compound & system & theory & remark & nuclear quadrupole coupling constant C_Q of ¹⁷O [MHz] \\
\hline
In-Ga-Zn oxide (amorphous, 1:2:1 metal atomic ratio) & O atom (bonded to 1 In and 2 Ga; 3.04 Å from the defect) at interstitial H (charge -1; as H on metal; nearest metals Ga at 1.7 Å, In at 2.1 Å, Zn at 3.5 Å, Ga at 3.6 Å and Ga at 3.8 Å) & HSE06 on r2SCAN geometries & such values missed their lab check; a learned potential made the glass; usually not the lowest form at this charge; includes a lasting rearrangement of the glass & -3.72 \\
amorphous ternary oxide containing indium and zinc in a mole ratio of 2 to 1 & O atom (bonded to 1 In and 3 Zn; 3.83 Å from the defect) at interstitial H (charge +1; as a hydroxyl; nearest metals Zn at 2.4 Å, In at 2.5 Å, Zn at 2.5 Å, In at 2.9 Å and Zn at 3.1 Å) & LAK on r2SCAN geometries & such values missed their lab check; a learned potential made the glass & 2.01 \\